Computed values

bare (-111) surface of monoclinic HfO2, surface Hf atom (bonded to 6 O, and to S of the adsorbate; 1.4 Å below the adsorbate-free surface's top heavy atom) beside intact adsorbed thiophene, areal coverage of 0.76 per square nanometer
functional: HSE06 ΔSCF on r²SCAN+rVV10 geometries
remark: its lab check passed, but had no case like this; its calibration, in a metal, may not carry over; less sure for a transition metal in a compound
Hf 4f7/2 binding energy (referenced to the vacuum level of the adsorbate-free surface, calibrated to one measured line): 21.64 eV